DFT results

* hcp technetium: r2SCAN+rVV10 density 11.51 g/cm³, cohesive energy 6.62 eV/atom, states at Fermi level 0.892 per eV per atom [experiment: density 11.5 g/cm³ (at STP), cohesive energy 6.85 eV per atom (hexagonal)]